When LaZn2 (P6/mmm, no. 191) is calculated with WC, the average DOS within approximately ±0.4 eV of the Fermi level is 0.939 states/eV per atom. We ran DFT (PBEsol) on Mn2W (I4/mmm, no. 139) (remark: doubtful: it relaxed to a cell whose proportions differ from the given one's by over 8%) and found that its average DOS within approximately ±0.4 eV of the Fermi level is 1.444 states/eV per atom, its spin polarization P close to the Fermi level is 57.37 %, its maximum zone-centre vibrational frequency of the computational cell is 234.6 1/cm and its largest local spin magnetic moment μ_spin is 1.277 μB. We ran DFT (PBEsol) on Sc6Co2Ni3Pt (I4mm) and found that its average DOS within approximately ±0.4 eV of the Fermi level is 0.650 states/eV per atom, its spin polarization P close to the Fermi level is 1.74 %, its polycrystalline shear modulus in the Voigt-Reuss-Hill approximation is 50.29 GPa, its Hill Young's modulus EH is 133.3 GPa, its maximum zone-centre vibrational frequency of the computational cell is 284.1 1/cm and its largest local spin magnetic moment μ_spin is 0.459 μB. When LaAgAuSi2 (F222, no. 22) is calculated with r2SCAN+SOC, the average DOS within approximately ±0.4 eV of the Fermi level is 0.247 states/eV per atom and the mixing energy relative to LaAg2Si2 and LaAu2Si2 in the I4/mmm structure is -15.16 meV/atom. We ran DFT (LDA) on Ca3Pb6BiSb2 (C2/m, no. 12) and found that its average DOS within approximately ±0.4 eV of the Fermi level is 0.526 states/eV per atom. We ran hybrid DFT (HSE06) on Sc2AsSe (C2/m, no. 12) and found that its average DOS within approximately ±0.4 eV of the Fermi level is 0.348 states/eV per atom. We ran DFT (r2SCAN) on In4As3N (Pm-3m, no. 221) and found that its average DOS within approximately ±0.4 eV of the Fermi level is 0.470 states/eV per atom and its maximum zone-centre vibrational frequency of the computational cell is 210.2 1/cm. When Ni5Pd3Ag2 (C2, no. 5) is calculated with r2SCAN+rVV10, the average DOS within approximately ±0.4 eV of the Fermi level is 0.812 states/eV per atom, the spin polarization P close to the Fermi level is -64.41 % and the largest local spin magnetic moment μ_spin is 0.914 μB.